Computed values

With DFT-LDA, we obtain for Bi incorporated on the Nb sublattice in NbHf3N4 (R-3m) (1 in every 4 substituted) (remark: doubtful: it includes the strain energy of another functional's geometry) a substitutional energy of 6.55 eV.

Calculations on a neutral native Mg interstitial in Zn4Mg6Ba (P-6m2) (33 atoms per supercell) with HSE yield a D(E) averaged from about 0.4 eV below to about 0.4 eV above EF of 0.319 states/eV per atom.

Calculations on Ga incorporated on the In sublattice (8-fold site) in In3Zn8La3 (C2/m) (1 in every 6 substituted) with HSE yield a substitutional energy of 0.00 eV.

With PBEsol+U, we obtain for As incorporated on the S sublattice (site 1 of 4) in CrCsP2S7 (C2) (1 in every 28 substituted) (remark: doubtful: the run may have ended in a false, metastable or unconverged electronic or spin state) a total magnetic moment per cell of 13 μB.

Calculations on a (101)-oriented NiCeSb2 surface (P4/nmm) (11.8 Å thin film) with HSE (remark: doubtful: it includes the strain energy of another functional's geometry) yield a specific surface energy of 0.94 J m-2.

With r2SCAN+SOC, we obtain for a (110)-oriented fluorite-type Sn2Pt surface (6.8 Å thin film) a D(E) averaged from about 0.2 eV below to about 0.2 eV above EF of 0.544 states/eV per atom.

Calculations on Cu2Ni3Co2 (Cm) with GGA-PBEsol yield a mean bond length at the Co site for 12-fold coordination of 2.461 Å and a mean bond length at the Ni site for 12-fold coordination of 2.466 Å.

With HSE, we obtain for the (100) surface of Ga4AlP4As (I-4m2) (7.8 Å film) a specific surface energy of 0.82 J m-2.

Calculations on Ga4In8Sb5P7 (C2) with PET-OMAD-S (machine-learned potential) yield a formation energy from the elements of -0.14 eV atom⁻¹.

With r2SCAN+D4, we obtain for In4GaAs4Sb (Imm2) a theoretical gap between the highest occupied and lowest unoccupied levels of 0.000 eV.

With r²SCAN, we obtain for Sb incorporated on the Cr sublattice in AlCr4W (F-43m) (1 in every 16 substituted) a substitutional energy of 1.75 eV.

Calculations on a neutral Kr interstitial in KInH (R-3m) (24-atom cell) with WC yield a theoretical gap between the highest occupied and lowest unoccupied levels of 0.000 eV.